Computed values

Rh(acac)(CO)<sub>2</sub>(a) → Rh(CO)<sub>2</sub>(a) + acac(a) on Al-covered Rh(111), 11.4 Al per nm², 1.57 nm² cell, acac: acetylacetonate
functional: r2SCAN+rVV10//rev-vdW-DF2
remark: the same calculation in rev-vdW-DF2 missed its lab check on clean surfaces' barriers; the layer has a lower arrangement that the search missed; the barrier may be far too high, as the path may not begin at the reactant's lowest pose; the surface itself rearranges; the layer rearranges into a higher form than its reference, and a lower one may exist; the search may have missed a lower arrangement of the layer; the slab's lower magnetic state isn't used
energy of the transition state relative to the gas-phase reactant: -4.17 eV